r2SCAN on r2SCAN+rVV10 geometries run on bare Cu(111), surface Cu atom (bonded to H and 9 Cu, and to Si of the adsorbate; 0.1 Å above the adsorbate-free surface's top heavy atom) beside reacted SiHCl3 (split into Cl2HSi (on Cu) and Cl (on Cu)), coverage 1.14 per nm² (remark: other products may be lower) finished: ground-state q_Bader(Cu) = 0.04 e, Bader charge on Cu in the core-hole state, including the charge of the hole = 0.56 e